Within transition-state theory on optB88-vdW//r2SCAN+rVV10, HfCl4 adsorbed on a full inhibitor layer of 1,2,4-triazole (bound by triazole → C2H3N3*; 3.8 per nm²) on bare Ru(0001) (1.57 nm² cell, gas at 10 Pa) (remark: not checked against measurements; with estimated vibrations) is found to have a base-10 logarithm of the equilibrium fractional coverage of the intact adsorbate at 250 °C, without reactions of 0.0. Within r2SCAN, an O atom (bonded to 2 In and 1 Ga; 2.84 Å from the defect) at interstitial H (charge -1; as H on metal; nearest metals In at 1.8 Å, In at 2.1 Å, Ga at 2.9 Å, In at 3.0 Å and Ga at 3.4 Å) in amorphous In-Ga-Zn oxide (In:Ga:Zn = 2:3:1) (remark: such values missed their lab check; a learned potential made the glass; usually not the lowest form at this charge; the sign means little, as η is near 1) is found to have a ¹⁷O quadrupolar coupling constant C_Q of -4.04 MHz and a η_Q of 1. interstitial O in amorphous InGaZnO4 (mean over sites) was studied in HISS (remark: a learned potential made the glass; not checked against measurements, and a related check on crystals missed), where its E_CBM - E(0/2-) equals 1.44 eV and its E(0/2-) - E_VBM equals 1.95 eV. Within r2SCAN on HSE06 geometries, the C_Al-Va_Al complex in corundum (Al₂O₃) (Q = +2, S = 2, ~C1) (remark: the ground state is unsure) is found to have a total aluminum spin population of -0.07 electrons, a total carbon spin population of 0.00 electrons and a total oxygen spin population of 4.07 electrons. Within r2SCAN+rVV10, an antiparallel ZrSe₂ bilayer undergoing an interlayer translation from the AbC AcB to the AbC BaC registry (compressive normal stress of 1 GPa across the layers, letters run bottom to top, capital letters denote anions) (remark: not checked against measurements) is found to have an a (fixed at the monolayer value) of 3.791 Å, a change in the electrostatic potential jump, upper minus lower vacuum of -147.2 mV, a reversible 2D polarisation P_⊥ (half the absolute change in perpendicular dipole moment per unit area) of 0.652 pC/m, an energy barrier for interlayer sliding of 19.34 meV per unit cell, a sliding barrier per area ΔE/A of 1.553 meV/Å² and a maximum lateral force per unit area during interlayer sliding of 355 MPa. La-doped wurtzite Al₀.₆₇Sc₀.₃₃N with La on 4.17% of cation sites (no applied stress, one SQS realization with cell contents Al₃₀Sc₁₆La₂N₄₈, uniformly poled (one domain)) was studied in LDA (remark: the same calculation in r2SCAN+rVV10 missed its lab check), where its d33 equals 30.2 pm/V, its d31 equals -11.0 pm/V, its d15 equals -4.0 pm/V and its d33,f piezo coefficient of a clamped thin film (c-axis direction) equals 14.61 pm/V. gaseous Zr(NMe2)(OH)2 (name: (dimethylamido)dihydroxozirconium) was studied in ωB97M-V//ωB97X-D3(BJ), where its weight of Zr-centered 4d orbitals in the vertical-ionization hole orbital equals 63 %, its weight of Zr-centered 5s orbitals in the vertical-ionization hole orbital equals 34 % and its RMS radius of the vertically ionized orbital equals 1.7 Å. Within r2SCAN, the Va_N-Va_Si complex in beta-Si₃N₄ (lowest-energy structure taken separately for each charge) (remark: the supercell may bias an open shell's anisotropy; not checked against measurements) is found to have a lowest eigenvalue of the elastic dipole tensor in charge state 0 (positive for lattice expansion) of 5.0 eV, a median of the three elastic dipole tensor eigenvalues for the defect with charge 0 (positive when the crystal tends to expand) of 6.8 eV and an elastic dipole tensor, max. principal value (q = 0, > 0 for expansion) of 14.8 eV. Within RPBE//rev-vdW-DF2, the decomposition of adsorbed Al(acac) to adsorbed Al and adsorbed acac on the (111) surface of molybdenum (acac: acetylacetonate) (remark: DFT didn't follow the whole path) is found to have an energy barrier for the surface reaction from the adsorbed initial state of 0.79 eV. An O atom (neighbours In at 2.09 Å (which has 5 O), In at 2.19 Å (6 O), In at 2.28 Å (6 O), In at 2.34 Å (5 O); 2.37 Å from the defect) at an O vacancy (charge +2; the missing O was bonded to 3 In and 1 Zn; nearest metals Zn at 2.1 Å, In at 2.2 Å, In at 2.5 Å, In at 2.7 Å and Zn at 3.4 Å) in In-Zn-O in the amorphous phase (In:Zn at. ratio 1:1) was studied in r2SCAN with half a core hole (remark: such values missed their lab check; a learned potential made the glass), where its shift in the O K-edge absorption threshold with respect to the same atom without the defect equals -0.15 eV and its shift of the intensity-weighted mean energy of the O K-edge absorption vs. the same atom with the defect absent equals -0.06 eV. Within r2SCAN+rVV10//rev-vdW-DF2, the reaction SiHF3* → SiHF2* + F* on Si/Ti-terminated C54-TiSi2(131) (axes a < b < c) (remark: not checked against measurements) is found to have a ΔE_rxn (species adsorbed separately) of -0.83 eV. Bis(dimethylamino)dimethylsilane adsorbed on AlN(0001), with NH2 on three in four of the top Al atoms and NH3 on the rest (1.00 nm² cell) was studied in transition-state theory on ωB97M-V//r2SCAN+rVV10 (remark: not checked against measurements; the polar slab has an unscreened field), where its Arrhenius activation energy E_a,des for desorption of the intact molecule, T = 250 °C equals 0.57 eV, its log10 of the first-order rate constant for molecular desorption in s⁻¹ at 150 °C equals 10.9, its log10 of the first-order rate constant for molecular desorption in s⁻¹ at 250 °C equals 12.2 and its log10 of the first-order rate constant for molecular desorption in s⁻¹ at 350 °C equals 13.1. Within r2SCAN-D4//ωB97X-D3(BJ), the polar dissociation of an isolated GeHFCl molecule to GeFCl⁺ and H⁻ by electron impact (remark: not checked against measurements) is found to have a thermochemical threshold E_th(0 K) of 11.19 eV. the gas-phase reaction N2H4 → 2 NH2 was studied in a collision-limit estimate on ωB97M(2)//PBE0-D3(BJ) with Lindemann falloff (remark: not checked against measurements), where its log10 of the upper-bound rate coefficient in s⁻¹ (300 °C, 100 Pa N₂ buffer gas) equals -11.7. Within LDA, Σ5 (310)[001] symmetric tilt grain boundary of Cu3Au-type Al₃Sc with substitutional Mn on Al sites (solute coverage of 0.95 nm⁻²) is found to have a μ(Mn solute) of 1.88 μ_B. Within ωB97M-V/SMD//B3LYP-D4 with no outer waters, [Ga(OH)₂(H₂O)₄]⁺(aq) (octahedrally coordinated, singlet spin state) is found to have an IAO partial charge of Ga of 1.33 e, a mean IAO partial charge on the H₂O ligands of 0.20 e, a mean IAO fragment charge per hydroxido ligand of -0.56 e and a q_IAO(most positive H) of 0.440 e.